Calculated properties

r2SCAN+rVV10 predicts that a free-standing (-111) film of 6 cation layers cut from monoclinic (P21/c) HfO2 (with 2 H2O taken up on each face, doped with 1 Si for Hf per 44 Å² cell, dopants in the outermost cation layer) (remark: not checked against measurements; includes a lasting rearrangement of the host) has a mean effective coordination number of Si of 4.0, a mean bond length of Si of 1.626 Å, a mean Bader charge of Si of 3.21 e and a mean change in the bond vectors far from the dopants of 0.01 Å.